Nb2WSi4Ge2 (space group #5) / AM05 (remark: doubtful: it includes the strain energy of another functional's geometry) / formation energy referenced to the C222 phases of Nb2WSi6 and Nb2WGe6 17.99 meV atom⁻¹
MnFeSi2 (space group P4/mmm) / DFT (LDA) / density of states within about 0.4 eV of the Fermi energy 0.719 states/eV per atom
chalcopyrite CdGeAs2 (space group #122), point defect Ga_Cd, 1 of 8 replaced / DFT-HSE06 / computed ε(lowest unoccupied) − ε(highest occupied) 0.000 eV
CsTl4I5 (space group #71), (010) slab, 10.6-Å-thick slab / DFT-HSE06 / ionisation energy 5.7 eV
TiSe (space group #187), (11-20) slab, 6.7-Å-thick slab / DFT-HSE06 (remark: doubtful: the gap is so narrow that the bands may be crossed or inverted) / computed band-gap energy 0.1 eV
LaCu2BiO2Se2 (space group #99), point defect Cd_Bi, 1 of 4 replaced / MACE-MPA-0 (machine-learned potential) / ΔE_sub 0.2 eV
HfTiGe2O8 (space group #8), point defect F_O (site 4 of 8), 1 of 24 replaced / DFT-HSE06 / computed widest gap in the density of states around E_F 3.007 eV / computed ε(lowest unoccupied) − ε(highest occupied) 1.843 eV / total magnetization of the cell 1 μB / largest local spin magnetic moment μ_spin 0.718 μB
NiCu5 (space group #12), (100) slab, 3.8-Å-thick slab / DFT-r2SCAN / vacuum work function 4.5 eV
InSbS2Se (space group #11), atomically thin sheet, 2-layer-thick film / r2SCAN+D3(BJ) / energy of cleavage 0.5 J/m^2
Sr2Pd3GaGe4 (space group #21), point defect Ca_Sr, 1 of 6 replaced / DFT-HSE06 (remark: doubtful: it includes the strain energy of another functional's geometry) / ΔE_sub 0.1 eV
Au3Cu2 (space group #71) / DFT-r2SCAN / average volume per atom 15 Å3/atom
BaSrZnP2 (space group Cmc21), (100) surface, 6.4 Å film / sX-LDA / ionisation energy 3.9 eV
alpha-AgGaO2 (space group R-3m), Cr substituting for Ga, 14.3% Cr / PBEsol+DMFT / max. long-lived d moment (PM state) 2.942 μB / maximum instantaneous local moment of a d shell 3.078 μB
BeCdSn2As4 (space group #82), point defect Si_Sn (site 2 of 2), 1 of 8 replaced / DFT-r2SCAN / unit-cell parameter a 5.824 angstrom / unit cell dimension c 11.61 angstrom / mean dopant-site bond length (CN = 4) 2.388 angstrom / per-atom volume change ΔV/V_0 -2.074 %
V2Mo3Cr4 (space group #164), (10-10) slab, 14.5-Å-thick slab / DFT (LDA) / computed band-gap energy 0.0 eV
Ag2CuAlSe4 (space group #82) / SOGGA / density of states within about 0.4 eV of the Fermi energy 0.616 states/eV per atom
PtIn2 (space group #225) / WC (remark: doubtful: the k-mesh, or the interpolation on it, may be too coarse) / density of states within about 0.4 eV of the Fermi energy 0.422 states/eV per atom
RbFeS2 (space group #15), (001) slab, 7.2-Å-thick slab / DFT-PBEsol / EA 4.4 eV
HfRhGe (space group #189), (10-10) slab, 22.7-Å-thick slab / DFT-PBEsol / vacuum work function 4.0 eV
K2NiF4-type Sr2RuO4, point defect Y_Sr, 1 of 10 replaced / N12 (remark: doubtful: it includes the strain energy of another functional's geometry) / ΔE_sub -1.5 eV
Ti2Pt3Zn (space group C2/m), (100) surface, 12.3 Å film / r2SCAN+rVV10 / net magnetization 0.1 μB/atom
YScAgCu (space group #99), point defect V_Sc^×, 32-atom supercell, referenced to the pure elements / SG4 (remark: doubtful: it includes the strain energy of another functional's geometry) / E_form 1.6 eV
FeNi5Ga2 (space group I4/mmm) / DFT-r2SCAN / density of states within about 0.2 eV of the Fermi energy 0.682 states/eV per atom / spin polarisation of the electronic states near the Fermi level -48.82 % / largest local spin magnetic moment μ_spin 3.264 μB
SrCa2Pd2 (space group #127), point defect Ni_Pd, 1 of 12 replaced / DFT-PBEsol / density of states within about 0.4 eV of the Fermi energy 0.451 states/eV per atom